Simulation summary

crystal, symmetry, case, theory, remark, result
C15 Ni2Pu, "Fd-3m, #227", -, v2-sregTM, -, magnetic moment per atom 1.71 μB per atom
FeBi2TiO6, "R-3, #148", -3% biaxial strain in the (0001) plane, r²SCAN, -, perpendicular strain ε_⊥ along the (0001) normal 2.286 %
Cs3ClBr2, P-3m1, -, MACE-MPA-0+D3(BJ) (machine-learned potential), -, lowest Γ-point phonon frequency excluding acoustic modes (imaginary reported as negative) 39.33 cm-1
InNb15, "Pm-3m, #221", -, PET-OMat-S (machine-learned potential), -, E_f 0.01 eV atom⁻¹
Ni2IrTa, "P4/mmm, #123", on the lattice of TaCoNi2, AM05, -, density of electronic states g(E) within roughly 0.2 eV on either side of the Fermi level 0.253 states/eV per atom; Fermi-surface average of v_F 3.213 10⁵ m/s; largest single-site spin moment (m_max) 0.000 μ_B
PdRuAs, "F-43m, #216", -, r²SCAN, -, E_f -0.24 eV atom⁻¹
Sc3O, "P6_322, #182", +0.5% biaxial strain in the (0001) plane, DFT-LDA, -, density of electronic states g(E) within roughly 0.2 eV on either side of the Fermi level 1.473 states/eV per atom
CrLiRb2H6, "P-3m1, #164", -, PBEsol+SOC, -, magnetic moment per atom 0.30 μB per atom
ZnSiSbP, "I2_12_12_1, #24", -, r²SCAN0, -, atomic volume 22.7 Å³ per atom
Ir3Si2, "P-3m1, #164", -, GGA-PBEsol, -, E_f -0.65 eV atom⁻¹
MnCu2GeS4, "I-42m, #121", +2% biaxial strain in the (001) plane, GGA-PBEsol, -, magnetic moment per atom 0.62 μB per atom
ZnPbSSe, "Cm, #8", -, r²SCAN, doubtful: it includes the strain energy of another functional's geometry, E_f -0.64 eV atom⁻¹
AlYSc2N4, "Cm, #8", -, PET-OMat-S (machine-learned potential), -, E_f -1.60 eV atom⁻¹
ZrTi2Se5Te, "P3m1, #156", -3% biaxial strain in the (0001) plane, r²SCAN+rVV10, -, density of electronic states g(E) within roughly 0.2 eV on either side of the Fermi level 0.253 states/eV per atom; elastic strain energy 18.57 meV per atom; mean in-plane normal stress in the tension-positive convention -4.016 GPa
Al3Ga4P2As5, "Imm2, #44", at 4 GPa, vdW-DF2, -, computed band-gap energy 1.56 eV
NaLi3PtO4, P1, -, GGA-PBEsol, -, atomic volume 11.1 Å³ per atom
C12H16HgN2S8, C2/m, -, HSE06+D3(BJ), doubtful: it includes the strain energy of another functional's geometry, E_f 0.00 eV atom⁻¹
ScGaBr6, Fm-3m, -, SevenNet-l3i5 (machine-learned potential), -, E_f -1.15 eV atom⁻¹
lithium nitride, "P6/mmm, #191", "+2% biaxial strain in the (0001) plane, other dimensions held", PET-OMAD-S (machine-learned potential), -, elastic strain energy 3.890 meV per atom; mean in-plane normal stress in the tension-positive convention 2.788 GPa
LaCu2Ga2, P4/nmm, -, HSE12, -, atomic volume 18.7 Å³ per atom
Ga5Sb3N5As3, "Pm, #6", -, HSE, -, computed band-gap energy 0.00 eV
SnHf4S7Se3, "P3m1, #156", +1.6% uniaxial strain along [11-20], HSE06+D3, -, atomic volume 24.0 Å³ per atom
LaPt2Ga2, P4/nmm, -, GGA-PBEsol, -, atomic volume 19.1 Å³ per atom
MgZnSiAl2, "I4mm, #107", "+3% uniaxial strain along [110], other dimensions held", r²SCAN, -, average nearest-neighbor distance 2.559 Å; shortest Mg–X distance (X in the first shell) 3.020 Å; longest Mg–X distance (X = first-shell neighbor) 3.538 Å
LaPtAu2, C2/c, at 4.5 GPa, r²SCAN, -, atomic volume 20.9 Å³ per atom
Pb2In, "I4/mmm, #139", -, HSE, doubtful, Fermi-surface average of v_F 13.32 10⁵ m/s
La5BaS8, "I-4, #82", -, SevenNet-0 (machine-learned potential), -, bulk elastic modulus 65 GPa
silicon monotelluride, "Cmc2_1, #36", +1.5% uniaxial strain along [001], rev-vdW-DF2, -, atomic volume 28.8 Å³ per atom
Sn5S2Se2Te, "R3m, #160", +1.6% biaxial strain in the (10-10) plane, r²SCAN, -, atomic volume 28.2 Å³ per atom
Ga2IrBa, "P6_3/mmc, #194", -, HSE, doubtful: it includes the strain energy of another functional's geometry, relative energy E_rel (reference: Cmcm structure) 15.56 meV per atom
HgPbS2, "C2/m, #12", -, MACE-MPA-0 (machine-learned potential), -, G_VRH 8.51 GPa; E_Hill 24.26 GPa; Poisson's ratio (Hill) 0.426; polycrystalline longitudinal elastic wave velocity v_l 2.852 km/s; aggregate shear-wave velocity V_S 1.025 km/s; elastic-constant Debye temperature T_D 119.8 K
Pb3CdSSe3, Imm2, +1% uniaxial strain along [100], r²SCAN+rVV10, -, atomic volume 27.0 Å³ per atom